Task: estimate the SCAN result for InGaAsP (space group Cm) (under biaxial strain of -3% in the (010) plane).
Answer: conduction-band effective mass 0.08 mₑ

Q: What does PBEsol give for Hf₃SnO₈ (space group Fmm2)?
A: The conduction-band effective mass is 0.68 mₑ.

Task: estimate the LDA result for GeSi₅C₆ (space group P3m1) (keeping the SnSi₅C₆ lattice).
Answer: conduction-band effective mass 0.46 mₑ

Q: What does r2SCAN+rVV10 give for Mg3H4O5 (space group P-3m1) (+2% uniaxial strain along [1-100])?
A: The conduction-band effective mass is 0.45 mₑ.